DFT results

Formula	System	Theory	Remark	Result
cleavage of the PtO–cod bond of adsorbed PtO(cod) on the (111) surface of Pt	cod: 1,5-cyclooctadiene	rev-vdW-DF2	this method missed its lab check; a much lower path may exist; DFT didn't follow the whole path	activation barrier from the adsorbed reactant 1.79 eV
AlCl2I* → AlClI* + Cl*, Al/Cu-terminated θ-CuAl2(101)	-	r²SCAN+rVV10//rev-vdW-DF2	the same calculation in rev-vdW-DF2 missed its lab check	activation barrier from the adsorbed reactant 0.08 eV; energy of the transition state relative to the gas-phase reactant -1.83 eV
reaction Ru(Me-amd)2(CO)2* → Ru(Me-amd)2(CO)* + CO* on Ru(0001) precovered with 15.7 Zn per nm²	1.59 nm² cell, Me-amd: N,N'-dimethylacetamidinate	r²SCAN+rVV10//rev-vdW-DF2	the same calculation in rev-vdW-DF2 missed its lab check on clean surfaces' barriers	activation barrier from the adsorbed reactant 0.94 eV; energy of the transition state relative to the gas-phase reactant 0.17 eV
reaction SiH2I2* → SiH2I* + I* on Si-terminated PtSi(011) (axes b < a < c) precovered with 3.8 CH3 per nm²	simulation cell of 1.58 nm² in the surface plane	rev-vdW-DF2	this method missed its lab check on clean surfaces' barriers	activation barrier from the adsorbed reactant 0.12 eV; reverse activation barrier from the separately adsorbed products 1.70 eV; energy of the transition state relative to the gas-phase reactant -0.46 eV